DFT results

bare Cu(110) surface, ordered monolayer of the thiol C18H38S (R-SH → RS* + ½ H2, R = octadecyl), 4.46 molecules per nm², 2 per cell / rev-vdW-DF2 (remark: this kind of calculation missed its lab check; without the metal adatoms that real thiolates bind; such tilts were far too large) / average inclination of the tails to the substrate normal 42 °
uncoated rutile-phase TiO2(110), ordered monolayer of the amine C4H11N (R-NH2 → RNH2*, R = butyl), 3.49 molecules per nm², 2 per cell / rev-vdW-DF2 (remark: this kind of calculation missed its lab check; sensitive to the slab's thickness; such tilts were far too large) / average inclination of the tails to the substrate normal 63 °
bare tetragonal SrTiO3(001), SrO-ended, ordered monolayer of the carboxylic acid C7H6O2 (R-COOH → RCOO* + H*, R = phenyl, H* on a surface anion), 4.95 molecules per nm², 3 per cell / rev-vdW-DF2 (remark: this kind of calculation missed its lab check; such tilts were far too large) / average inclination of the tails to the substrate normal 15 °
bare Al(111) surface, ordered monolayer of the thiol C11H24S (R-SH → RS* + ½ H2, R = undecyl), 4.15 molecules per nm², 2 per cell / rev-vdW-DF2 (remark: this kind of calculation missed its lab check; such tilts were far too large) / average inclination of the tails to the substrate normal 42 °
bare WC(0001), ending in W, ordered monolayer of the carboxylic acid C5H10O2 (R-COOH → RCOO* + ½ H2, R = butyl), 3.9 molecules per nm², 2 per cell / rev-vdW-DF2 (remark: this kind of calculation missed its lab check; such tilts were far too large; a carboxylate has bent over, and binds through its carbon too) / average inclination of the tails to the substrate normal 56 °